Calculated properties

Within r2SCAN+rVV10, a neutral Br-site vacancy (V_Br) (site 1 of 2) in Br6MnNa2Pb (No. 146) (30-atom cell, from the pure elements) (remark: doubtful: it includes the strain energy of another functional's geometry) is found to have a defect formation enthalpy ΔH_f of 3.72 eV.

A neutral Ag antisite on the In site (Ag_In) (9-fold site) in gamma-Ag9In4 (52-atom cell, Ag-rich) was studied in PET-OMat-S (machine-learned potential), where its defect formation enthalpy ΔH_f equals -0.10 eV.

A neutral N-site vacancy (V_N) in cristobalite-type NOP (No. 24) (48-atom cell, from the pure elements) was studied in GGA-PBEsol, where its defect formation enthalpy ΔH_f equals 2.96 eV.

Within GGA-PBEsol, a neutral Zn vacancy (site 1 of 3) in CdZn3Te4 (P1) (32-atom cell, from the pure elements) is found to have a defect formation enthalpy ΔH_f of 2.26 eV.